Calculated properties

Formula & Case & Method & Remark & Solute binding energy relative to a substitutional site in bulk CoSi₂, negative if bound [eV] \\
\hline
Sb substituting for Si at the Σ9 (221)[1-10] symmetric tilt grain boundary in fluorite CoSi2 & Si substitutional site, 3.6 Å off the boundary plane, 1 solute/1.27 nm² & r²SCAN & not checked against measurements & 0.23 \\